At the ωB97M-V/SMD//B3LYP-D4 level, HF-induced splitting of Ge(SiH$_{3}$)$_{2}$(OH)-SiH$_{3}$ (SiGe model cluster) at its Ge–Si bond with H$_{3}$O⁺ as co-reactant under aqueous conditions (microsolvated by 3 additional H2O, c(preassociated etchant) = 1 mol/L, direct path without an adduct) (remark: this method missed its lab check; ωB97M-V's barriers for Ge and SiGe are far above those from measured etch rates) shows a Gibbs free energy of activation ΔG‡ at 25 °C for the greatest climb from the reactants or any previously reached minimum of 162.9 kJ/mol and a log10 of the pseudo-first-order Eyring rate constant per bond in s⁻¹ at 25 °C and 1 mol/L preassociated etchant of -15.7.